First-principles data

LDA gives a gallium atom occupying a zinc lattice site (GaZn) in RbZn2BO3Br2 (space group R32) (site fraction 1/8) a total magnetization of the cell of 1 Bohr magnetons and a maximum local spin moment of 0.418 Bohr magnetons.

r²SCAN+rVV10 predicts that a neutral Na vacancy (site 2 of 2) in Na4AgI5 (space group R-3m) (30-atom cell) has a total magnetization of the cell of 0.990 Bohr magnetons and a maximum local spin moment of 0.125 Bohr magnetons.

r²SCAN+rVV10 gives a rhenium atom occupying a platinum lattice site (RePt) in cooperite (platinum(II) sulfide) (site fraction 1/16) (remark: doubtful: the cell's symmetry or starting geometry may have kept it from a lower structure) a total magnetization of the cell of 3 Bohr magnetons and a maximum local spin moment of 1.792 Bohr magnetons.

DD-r²SCANH gives a germanium atom occupying an indium lattice site (GeIn) (next to 4 As) in In2PAs (space group Pmn21) (site fraction 1/16) (remark: doubtful) a total magnetization of the cell of 0.000 Bohr magnetons and a maximum local spin moment of 0.000 Bohr magnetons.